1. rhombohedral Al4C3 [R-3m]: a search for surface states (r2SCAN) calculated in-gap extent of unoccupied surface states below the bulk CBM 0.08 eV, calculated energy by which filled surface states extend into the bandgap 0.01 eV, calculated portion of the bandgap spanned by surface states 0.09 eV
2. rhombohedral As1 In1 Se1 Zn1 [No. 160]: a search for surface states (r2SCAN+rVV10) calculated in-gap extent of unoccupied surface states below the bulk CBM 0.00 eV, calculated energy by which filled surface states extend into the bandgap 0.00 eV, calculated portion of the bandgap spanned by surface states 0.00 eV
3. Ag2HgGeTeS3 [Cm]: a search for surface states (r2SCAN+rVV10) (remark: may differ on a face or cut of like energy; a narrow gap among heavy atoms, without spin-orbit coupling) calculated in-gap extent of unoccupied surface states below the bulk CBM 0.00 eV, calculated energy by which filled surface states extend into the bandgap 0.00 eV, calculated portion of the bandgap spanned by surface states 0.00 eV
4. cubic As8 Ga7 In1 [No. 216]: a search for surface states (r2SCAN) calculated in-gap extent of unoccupied surface states below the bulk CBM 0.00 eV, calculated energy by which filled surface states extend into the bandgap 0.00 eV, calculated portion of the bandgap spanned by surface states 0.00 eV